Simulation summary

DFT (r2SCAN) run on SiGe (space group F-43m) doped with 7.3×10²⁰ cm⁻³ S occupying 3.12% of the Si sublattice, ordered alloy, periodic array of neutral dopants, at the undoped r2SCAN lattice, site symmetry -43m (remark: not checked against measurements; another form is close in energy, and other methods may prefer it) finished: average S nearest-neighbor distance = 2.527 Å, distance of S from the ideal lattice position = 0.00 Å, mean undoped-host bond length at the substitution site = 2.402 Å, mean stress-free linear lattice strain = 0.083 %, dopant lattice expansion coefficient β = (Δa/a)/N = 1.13 Å3, theoretical Eg(strained) − Eg(unstrained) for the dopant-induced lattice strain alone = 0.004 eV
DFT (r2SCAN) run on InSb (F-43m) with S on 3.12% of the Sb sites (4.5×10²⁰ cm⁻³), periodic array of neutral dopants, at the undoped r2SCAN+rVV10 lattice, site symmetry -43m (remark: not checked against measurements) finished: average S nearest-neighbor distance = 2.700 Å, distance of S from the ideal lattice position = 0.00 Å, mean undoped-host bond length at the substitution site = 2.824 Å